{"formula": "TiPdNiGa", "sg": "F-43m", "case": "on the lattice of TiPdNiAl", "xc": "DFT (PBEsol)", "density of electronic states g(E) within roughly 0.2 eV on either side of the Fermi level [states/eV per atom]": 0.831, "Fermi-surface average of vF [10⁵ m/s]": 2.818, "max. atomic spin moment ms [μ_B]": 0.000, "direction-averaged Drude plasma frequency [eV]": 3.770, "mean ρ0 × λ over crystal directions [10⁻¹⁶ Ω m²]": 10.51}
{"formula": "Sc2Zn", "sg": "Cmcm", "xc": "SOGGA", "density of electronic states g(E) within roughly 0.2 eV on either side of the Fermi level [states/eV per atom]": 1.008}
{"formula": "RhPt5", "sg": "C2/m", "xc": "HSE06 hybrid DFT", "density of electronic states g(E) within roughly 0.2 eV on either side of the Fermi level [states/eV per atom]": 1.278}
{"formula": "monteponite (cadmium(II) oxide)", "case": "(001) in-plane biaxial strain of +2.4%", "xc": "DFT (PBEsol)", "density of electronic states g(E) within roughly 0.2 eV on either side of the Fermi level [states/eV per atom]": 0.178, "Fermi-surface average of vF [10⁵ m/s]": 2.359, "total energy per atom referenced to zero strain [meV atom⁻¹]": 8.709, "mean in-plane stress (negative in compression) [GPa]": 4.330}